Calculated properties

crystal, case, method, remark, "absolute IR intensity A per cell (E ∥ surface, both directions summed) [km/mol]"
"hydroxylated α-cristobalite SiO2(101) (single silanols, 4.9 OH/nm²)", "band of the rock of CH3 bonded to Si (mixed with the antisymmetric Si-C stretch of CH3 bonded to Si; the 2nd highest in wavenumber of 3 such; 2 modes per cell) at the reacting site before the step O-SiMe3* + AlMe3 → O-AlMe2* + SiMe4 (earlier: SiMe3(NMe2) binds at O-H and loses NMe2 as HNMe2), 1.6 nm² supercell", GGA-PBEsol, "not checked against measurements; rough, from few k-points", 86